crystal; symmetry; system; functional; mean distance to the nearest neighbour [Å]; distance between the film's outermost nuclei [Å]; shortest distance between two atoms [Å]
WSiGe; Cmmm; (010) surface, 11.9 Å film; DFT-LDA; 2.564; 11.13; 2.403
lithium scandium sulfide LiScS2; P-6m2, No. 187; (11-20) surface, 17.4 Å film; DFT (PBEsol); 2.475; 15.94; 2.373